DFT results

- Rb2BeO2 (C2/m): r2SCAN+SOC valence spin splitting 0.00 meV, valence spin splitting coefficient α 0.00 eV Å, conduction spin splitting 0.00 meV, conduction spin splitting coefficient α 0.00 eV Å
- K2Y2TeS6 (C2/m): r2SCAN+SOC valence spin splitting 0.00 meV, valence spin splitting coefficient α 0.00 eV Å, conduction spin splitting 0.00 meV, conduction spin splitting coefficient α 0.00 eV Å
- monoclinic ScCsP2Se3S4 (C2, monoclinic): r2SCAN+SOC valence spin splitting 11 meV, valence spin splitting coefficient α 0.15 eV Å, conduction spin splitting 0.00 meV, conduction spin splitting coefficient α 0.14 eV Å
- monoclinic C12H15NO8S (P21, monoclinic): r2SCAN+SOC valence spin splitting 0.00 meV, conduction spin splitting 0.00 meV
- tetragonal MgAg2Br4 (I-42m, tetragonal): r2SCAN+SOC valence spin splitting 6 meV, valence spin splitting coefficient α 0.14 eV Å, conduction spin splitting 0.00 meV
- triclinic C10H7BF2N2O2 (P-1, triclinic): r2SCAN+SOC valence spin splitting 0.00 meV, valence spin splitting coefficient α 0.00 eV Å, conduction spin splitting 0.00 meV, conduction spin splitting coefficient α 0.00 eV Å
- triclinic BaInBF6 (P1, triclinic): r2SCAN+SOC valence spin splitting 0.00 meV, conduction spin splitting 0.00 meV, conduction spin splitting coefficient α 0.07 eV Å
- hexagonal ordered W0.25Mo0.75Te1.5Se0.5 (P-6m2, hexagonal): r2SCAN+SOC valence spin splitting 14 meV, conduction spin splitting 18 meV
- rhombohedral SnPb4F10 (R-3m, rhombohedral): r2SCAN+SOC valence spin splitting 0.00 meV, valence spin splitting coefficient α 0.00 eV Å, conduction spin splitting 0.00 meV, conduction spin splitting coefficient α 0.00 eV Å
- tetragonal ZnY2BaS5 (I4/mcm, tetragonal): r2SCAN+SOC valence spin splitting 0.00 meV, valence spin splitting coefficient α 0.00 eV Å, conduction spin splitting 0.00 meV, conduction spin splitting coefficient α 0.00 eV Å
- CsPb2O4 (R3m): r2SCAN+SOC valence spin splitting 7 meV, conduction spin splitting 0.00 meV
- orthorhombic PtZnMgO4 (Imma, orthorhombic): r2SCAN+SOC valence spin splitting 0.00 meV, valence spin splitting coefficient α 0.00 eV Å, conduction spin splitting 0.00 meV, conduction spin splitting coefficient α 0.00 eV Å
- orthorhombic NH4Be(NH3)F3·NH3 (P212121, orthorhombic): r2SCAN+SOC valence spin splitting 0.00 meV, conduction spin splitting 0.00 meV
- Cu2SnCl6 (R-3): r2SCAN+SOC valence spin splitting 0.00 meV, valence spin splitting coefficient α 0.00 eV Å, conduction spin splitting 0.00 meV, conduction spin splitting coefficient α 0.00 eV Å
- KSnO(PO4) (Pna21): r2SCAN+SOC valence spin splitting 0.00 meV, conduction spin splitting 0.00 meV
- triclinic C12H16FeN6O2S2 (P-1, triclinic): r2SCAN+SOC valence spin splitting 0.00 meV, valence spin splitting coefficient α 0.00 eV Å, conduction spin splitting 0.00 meV, conduction spin splitting coefficient α 0.00 eV Å
- trigonal NpScZnO6 (P-31c, trigonal): r2SCAN+SOC valence spin splitting 0.00 meV, valence spin splitting coefficient α 0.00 eV Å, conduction spin splitting 0.00 meV, conduction spin splitting coefficient α 0.00 eV Å
- monoclinic SrPbO2H2Br2 (Cm, monoclinic): r2SCAN+SOC valence spin splitting 70 meV, valence spin splitting coefficient α 0.27 eV Å, conduction spin splitting 160 meV
- monoclinic Ga5AuTe8 (C2, monoclinic): r2SCAN+SOC valence spin splitting 15 meV, valence spin splitting coefficient α 0.57 eV Å, conduction spin splitting 0.00 meV, conduction spin splitting coefficient α 0.34 eV Å
- Ge3SeS2 (P21/m): r2SCAN+SOC valence spin splitting 0.00 meV, valence spin splitting coefficient α 0.00 eV Å, conduction spin splitting 0.00 meV, conduction spin splitting coefficient α 0.00 eV Å
- orthorhombic Ba2Ge2Se5 (Pnma, orthorhombic): r2SCAN+SOC valence spin splitting 0.00 meV, valence spin splitting coefficient α 0.00 eV Å, conduction spin splitting 0.00 meV, conduction spin splitting coefficient α 0.00 eV Å
- tetragonal CaTlKCl4 (I4mm, tetragonal): r2SCAN+SOC valence spin splitting 22 meV, conduction spin splitting 59 meV, conduction spin splitting coefficient α 0.37 eV Å
- orthorhombic C16H16O7 (Fdd2, orthorhombic): r2SCAN+SOC valence spin splitting 0.00 meV, conduction spin splitting 0.00 meV
- rhombohedral NiCdF6 (R-3, rhombohedral): r2SCAN+SOC valence spin splitting 0.00 meV, valence spin splitting coefficient α 0.00 eV Å, conduction spin splitting 0.00 meV, conduction spin splitting coefficient α 0.00 eV Å
- orthorhombic InTl2At3 (Immm, orthorhombic): r2SCAN+SOC valence spin splitting 0.00 meV, valence spin splitting coefficient α 0.00 eV Å, conduction spin splitting 0.00 meV, conduction spin splitting coefficient α 0.00 eV Å
- monoclinic C8H11FN6O7 (Cc, monoclinic): r2SCAN+SOC valence spin splitting 0.00 meV, conduction spin splitting 0.00 meV
- triclinic C21H12ClN3O (P-1, triclinic): r2SCAN+SOC valence spin splitting 0.00 meV, valence spin splitting coefficient α 0.00 eV Å, conduction spin splitting 0.00 meV, conduction spin splitting coefficient α 0.00 eV Å
- BaYAlSe4 (P21/m): r2SCAN+SOC valence spin splitting 0.00 meV, valence spin splitting coefficient α 0.00 eV Å, conduction spin splitting 0.00 meV, conduction spin splitting coefficient α 0.00 eV Å
- AsOF (Cc): r2SCAN+SOC valence spin splitting 0.00 meV, conduction spin splitting 83 meV
- K3NaCu2P2 (Pm): r2SCAN+SOC valence spin splitting 0.00 meV, conduction spin splitting 0.00 meV, conduction spin splitting coefficient α 0.07 eV Å
- monoclinic C4H7BF2N2O2 (P21/c, monoclinic): r2SCAN+SOC valence spin splitting 0.00 meV, valence spin splitting coefficient α 0.00 eV Å, conduction spin splitting 0.00 meV, conduction spin splitting coefficient α 0.00 eV Å
- orthorhombic Y2S3O12 (Pbcn, orthorhombic): r2SCAN+SOC valence spin splitting 0.00 meV, valence spin splitting coefficient α 0.00 eV Å, conduction spin splitting 0.00 meV, conduction spin splitting coefficient α 0.00 eV Å